Simulation summary

According to PBE0-D4//rev-vdW-DF2, solid Ru(C5Me5)(C5H7N2) (C5H7N2 has SMILES Cc1cc(C)[n-]n1) (molecular crystal, space group P212121, 4 formula units per primitive cell) (remark: the same calculation in rev-vdW-DF2 missed its lab check on differences between like compounds; melting and decomposition are ignored; this method overstates metal-organics' vapor pressures, on average over tenfold) has a log10 of the vapor pressure in Pa (25 °C) of -0.4. At the rev-vdW-DF2 level, the W(C5H4-tBu)2H2 molecular crystal (molecular crystal, space group P-1, 2 formula units per primitive cell, hypothetical packing copied from the Mo analogue) (remark: this method missed its lab check on differences between like compounds; melting and decomposition are ignored; this method overstates metal-organics' vapor pressures, on average over tenfold; this functional's sublimation energies depend on the pseudopotentials) shows a log10 of the vapor pressure in Pa (25 °C) of -3.4, a log10 of the vapor pressure in Pa (75 °C) of -0.5, a log10 of the vapor pressure in Pa (125 °C) of 1.7, a log10 of the vapor pressure in Pa (175 °C) of 3.4 and a sublimation temperature at a vapor pressure of 1 Torr of 409 K. According to r2SCAN+rVV10//rev-vdW-DF2, solid Fe(C11H16N)2 (C11H16N has SMILES c1cc[c-](CN2CCCCC2)c1) (molecular crystal, space group P21/c, 2 formula units per primitive cell) (remark: the same calculation in rev-vdW-DF2 missed its lab check on differences between like compounds; melting and decomposition are ignored; a very soft mode may overstate the entropy and pressure) has a log10 of the vapor pressure in Pa (25 °C) of -8.5, a log10 of the vapor pressure in Pa (175 °C) of 0.4, a log10 of the vapor pressure in Pa (225 °C) of 2.1, a log10 of the vapor pressure in Pa (275 °C) of 3.5 and a sublimation temperature at a vapor pressure of 1 Torr of 499 K.